At the GGA-PBEsol level, WTiCN (Amm2, no. 38) (remark: without LO-TO splitting) shows a highest zone-center phonon of 758 cm⁻¹.

According to mBEEF, Zr3SeTe5 (P3m1) has a density of states within about 0.2 eV of the Fermi level of 0.204 states/eV per atom.

At the GGA-PBEsol level, Sn4NiCo2 (R-3m, no. 166) shows a bulk modulus of 121 GPa.

According to HSE06 hybrid DFT, Li3PSSe3 (Cm, no. 8) has a calculated band gap of 3.12 eV.